Computed values

Calculations on platinum replacing gallium in wurtzite gallium mononitride (charge 0, spin 3/2, about C3v symmetry, nucleus: Ga with 4 N at 1.95 to 1.96 Å, 5.17 Å from the atom with the most spin) with HSE (remark: the isotropic part lacks core polarization) yield a principal ⁶⁹Ga hyperfine value (smallest in size) of -1.61 MHz, a principal ⁶⁹Ga hyperfine value (middle in size) of -2.07 MHz and a principal ⁶⁹Ga hyperfine value (largest in size) of -2.07 MHz.